SrI2-type EuI2: calculated and measured properties

Density. Calculations give 5.87 g/cm³ with PBEsol and 5.67 g/cm³ with r2SCAN+rVV10. Measurements give 5.503 g/cm³ (orthorhombic).